Simulation summary

trigonal Cs3Tl2NpCl9 [P-3m1], 237Np Mössbauer spectrum / DFT-r2SCAN / δ_IS (Np, rel. to NpAl2) -4 mm/s
monoclinic Cs2Ca2NpO6 [C2/m], 237Np Mössbauer spectrum / DFT-r2SCAN / δ_IS (Np, rel. to NpAl2) -60 mm/s
monoclinic Na4NpO2(CO3)3 [Cc], 237Np Mössbauer spectrum / DFT-r2SCAN / δ_IS (Np, rel. to NpAl2) -49 mm/s
cubic UNpFeIr [F-43m], 237Np Mössbauer spectrum / DFT-r2SCAN / δ_IS (Np, rel. to NpAl2) -20 mm/s / Np Mössbauer quadrupole coupling constant e²qQ 0.00 mm/s
KAuNpS3 [Cmcm], 237Np Mössbauer spectrum / r²SCAN+rVV10 / δ_IS (Np, rel. to NpAl2) 2 mm/s
K2NpW3O12 [R-3m], 237Np Mössbauer spectrum / DFT-r2SCAN / δ_IS (Np, rel. to NpAl2) -12 mm/s
tetragonal Tl2NpF6 [P4_2/mnm], 237Np Mössbauer spectrum / DFT-r2SCAN / δ_IS (Np, rel. to NpAl2) -6 mm/s
rhombohedral Tl4Y3NpTe8 [R-3m], 237Np Mössbauer spectrum / r²SCAN+rVV10 / δ_IS (Np, rel. to NpAl2) 23 mm/s
orthorhombic Ba3Y2NpO9 [Immm], 237Np Mössbauer spectrum / DFT-r2SCAN / δ_IS (Np, rel. to NpAl2) -64 mm/s
monoclinic TlNpO4 [C2/c], 237Np Mössbauer spectrum / DFT-r2SCAN / δ_IS (Np, rel. to NpAl2) -76 mm/s / Np Mössbauer quadrupole coupling constant e²qQ 144.09 mm/s / electric field gradient V_zz at Np 73.6 ×10²¹ V/m² / EFG asymmetry (Np) 0.47
monoclinic NpHfN2Te [P2_1/m], 237Np Mössbauer spectrum / DFT-r2SCAN / δ_IS (Np, rel. to NpAl2) -9 mm/s
trigonal BaCoNpO6 [P312], 237Np Mössbauer spectrum / DFT-r2SCAN / δ_IS (Np, rel. to NpAl2) -80 mm/s
KZnNpS3 [Cmcm], 237Np Mössbauer spectrum / r²SCAN+rVV10 / δ_IS (Np, rel. to NpAl2) 23 mm/s
monoclinic Na3Bi2NpTe6 [C2/m], 237Np Mössbauer spectrum / r²SCAN+rVV10 / δ_IS (Np, rel. to NpAl2) 23 mm/s
Rb2NpCl6 [Fm-3m], 237Np Mössbauer spectrum / DFT-r2SCAN / δ_IS (Np, rel. to NpAl2) -6 mm/s / Np Mössbauer quadrupole coupling constant e²qQ 0.00 mm/s
trigonal CsInNpBr6 [P312], 237Np Mössbauer spectrum / DFT-r2SCAN / δ_IS (Np, rel. to NpAl2) 0.00 mm/s
monoclinic Na2NpTaN4 [P2/m], 237Np Mössbauer spectrum / DFT-r2SCAN / δ_IS (Np, rel. to NpAl2) -32 mm/s
rhombohedral CsNpF6 [R-3], 237Np Mössbauer spectrum / DFT-r2SCAN / δ_IS (Np, rel. to NpAl2) -39 mm/s
monoclinic Rb2YNpTe4 [P2/m], 237Np Mössbauer spectrum / r²SCAN+rVV10 / δ_IS (Np, rel. to NpAl2) 25 mm/s
monoclinic Tl2NpCl6 [P2_1/c], 237Np Mössbauer spectrum / DFT-r2SCAN / δ_IS (Np, rel. to NpAl2) -5 mm/s
Rb2NpS2Cl2 [I4/mmm], 237Np Mössbauer spectrum / r²SCAN+rVV10 / δ_IS (Np, rel. to NpAl2) -3 mm/s
cubic Ra2CrNpO6 [Fm-3m], 237Np Mössbauer spectrum / DFT-r2SCAN / δ_IS (Np, rel. to NpAl2) -36 mm/s
orthorhombic RbNpO2(CO3) [Pmn2_1], 237Np Mössbauer spectrum / DFT-r2SCAN / δ_IS (Np, rel. to NpAl2) -18 mm/s
cubic NpMn2 [Fd-3m], 237Np Mössbauer spectrum / DFT-r2SCAN / δ_IS (Np, rel. to NpAl2) -23 mm/s / Np Mössbauer quadrupole coupling constant e²qQ 0.00 mm/s
tetragonal UNpSbN2 [I4mm], 237Np Mössbauer spectrum / DFT-r2SCAN / δ_IS (Np, rel. to NpAl2) -2 mm/s
monoclinic Cs2Ag2NpSe4 [C2/m], 237Np Mössbauer spectrum / r²SCAN+rVV10 / δ_IS (Np, rel. to NpAl2) 4 mm/s
orthorhombic NpCoGe2 [Cmcm], 237Np Mössbauer spectrum / DFT-r2SCAN / δ_IS (Np, rel. to NpAl2) 17 mm/s
cubic perovskite BaNpO3, 237Np Mössbauer spectrum / DFT-r2SCAN / δ_IS (Np, rel. to NpAl2) -11 mm/s / Np Mössbauer quadrupole coupling constant e²qQ 0.00 mm/s
hexagonal NpHBr2 [P6_3/mmc], 237Np Mössbauer spectrum / r²SCAN+rVV10 / δ_IS (Np, rel. to NpAl2) 28 mm/s
orthorhombic RbNp2Cl11 [Ibam], 237Np Mössbauer spectrum / DFT-r2SCAN / δ_IS (Np, rel. to NpAl2) -25 mm/s
BaBeNpS4 [P21/m], 237Np Mössbauer spectrum / DFT-r2SCAN / δ_IS (Np, rel. to NpAl2) 1 mm/s
monoclinic K3Np2PuS6 [C2/m], 237Np Mössbauer spectrum / r²SCAN+rVV10 / δ_IS (Np, rel. to NpAl2) 21 mm/s